With r²SCAN, we obtain for K2SnTe5 (I4/mcm) a mass per unit volume of 4.15 g/cm3, a formation energy ΔE_cp relative to the most competing phases of 102 meV atom⁻¹ and a cohesion energy of 2.58 eV atom⁻¹. Experiment gives K2SnTe5 (tetragonal, I4/mcm) a density of 5.08 g/cm³ (direct density measurement). With r²SCAN, we obtain for K5PdSb2 (No. 166) a mass per unit volume of 3.14 g/cm3, a formation energy ΔE_cp relative to the most competing phases of 40 meV atom⁻¹, a cohesion energy of 2.18 eV atom⁻¹ and a density of states at the Fermi energy of 0.25 per eV per atom. Calculations on tetragonal TmAgTe2 with HSEsol yield a mass per unit volume of 7.94 g/cm3 and a formation energy ΔE_cp relative to the most competing phases of -17 meV atom⁻¹. In the lab, it shows a density of 7.78 g/cm³ (tetragonal, AgGdTe2 type, X-ray). With r²SCAN, we obtain for ZnMn2Se4 (I-4) a mass per unit volume of 4.75 g/cm3, a formation energy ΔE_cp relative to the most competing phases of 174 meV atom⁻¹, a cohesion energy of 3.20 eV atom⁻¹ and a density of states at the Fermi energy of 0.37 per eV per atom. Calculations on ZrCo3 (No. 115) with GGA-PBE yield a mass per unit volume of 8.38 g/cm3, a formation energy ΔE_cp relative to the most competing phases of 22 meV atom⁻¹, a cohesion energy of 5.56 eV atom⁻¹ and a density of states at the Fermi energy of 1.11 per eV per atom. With r²SCAN, we obtain for Be2AlB2 (No. 139) a mass per unit volume of 2.70 g/cm3, a formation energy ΔE_cp relative to the most competing phases of 46 meV atom⁻¹, a cohesion energy of 4.73 eV atom⁻¹ and a density of states at the Fermi energy of 0.13 per eV per atom. With r2SCAN+rVV10, we obtain for CsTl4BrF4 (No. 63) a mass per unit volume of 7.30 g/cm3, a formation energy ΔE_cp relative to the most competing phases of 20 meV atom⁻¹ and a cohesion energy of 3.43 eV atom⁻¹. With r²SCAN, we obtain for BaBeSi2O6 (No. 4) a mass per unit volume of 4.08 g/cm3 and a formation energy ΔE_cp relative to the most competing phases of 24 meV atom⁻¹.